Computed values

[r2SCAN (unrelaxed, k points: 2)] B dopant occupying Si site 3 in plane 1 of an amorphous Ti₀.₅₀Si₀.₅₀ contact to Si (4 Ti and 2 Si nearest neighbors, sample 14): segregation energy relative to the bulk = -0.17 eV, ΔSBH for electrons = 0.05 eV